TiAu2Ga in P63/mmc, on the lattice of TiPt2Ga / PBEsol / density of states within about 0.2 eV of the Fermi level: 0.679 states/eV per atom
GeSc2STe3 in No. 160 / HSE06 / density of states within about 0.2 eV of the Fermi level: 0.205 states/eV per atom
Hf3SSe4Te in P3m1, +0.5% uniaxial strain along [11-20] / LDA+SOC / density of states within about 0.2 eV of the Fermi level: 0.189 states/eV per atom
ScLiZnAl in F-43m / PBEsol / density of states within about 0.2 eV of the Fermi level: 0.381 states/eV per atom / mean Fermi velocity: 5.740 10⁵ m/s / shear modulus (Hill average): 49.72 GPa / Young's modulus (Hill average): 121.8 GPa / elastic constant C11: 116.0 GPa / elastic constant C12: 52.83 GPa
Nb3RuMo4 in No. 123 / r2SCAN+SOC / density of states within about 0.2 eV of the Fermi level: 0.905 states/eV per atom
NbMoSi in No. 189 / MS2 / density of states within about 0.2 eV of the Fermi level: 0.371 states/eV per atom
Ti2WNi in Fm-3m, +1% uniaxial strain along [001] / LDA / density of states within about 0.2 eV of the Fermi level: 0.483 states/eV per atom / mean Fermi velocity: 3.174 10⁵ m/s / energy relative to the unstrained cell: 0.963 meV/atom / uniaxial stress, positive in tension: 2.270 GPa
Ti5Mo in P4/mmm / PBEsol / density of states within about 0.2 eV of the Fermi level: 1.919 states/eV per atom / Drude plasma energy (mean over directions): 5.074 eV / Drude plasma energy (in the basal plane): 5.781 eV / Drude plasma energy (along c): 3.223 eV / resistivity times mean free path, ρλ (mean over directions): 5.655 10⁻¹⁶ Ω m² / resistivity times mean free path, ρλ (in the basal plane): 4.362 10⁻¹⁶ Ω m²
Ni2AuCd in No. 123, +0.5% uniaxial strain along [100] / r2SCAN / density of states within about 0.2 eV of the Fermi level: 0.957 states/eV per atom / mean Fermi velocity: 2.956 10⁵ m/s / energy relative to the unstrained cell: -0.009 meV/atom / uniaxial stress, positive in tension: 0.360 GPa
TaIr2B4 in No. 71, on the lattice of TaCo2B4 / SCAN+rVV10 / density of states within about 0.2 eV of the Fermi level: 0.151 states/eV per atom
Ta2Al3 in No. 12 / r2SCAN / density of states within about 0.2 eV of the Fermi level: 0.391 states/eV per atom / Drude plasma energy (mean over directions): 4.102 eV / resistivity times mean free path, ρλ (mean over directions): 16.07 10⁻¹⁶ Ω m²
ScPdNi4 in F-43m, +3% uniaxial strain along [110] / LDA / density of states within about 0.2 eV of the Fermi level: 1.197 states/eV per atom / energy relative to the unstrained cell: 8.161 meV/atom / uniaxial stress, positive in tension: 7.030 GPa